Calculated properties

According to DFT-r2SCAN, the (100) surface of Hf5Ru8In5 (Cmmm) has a surface energy of 0.56 J/m2.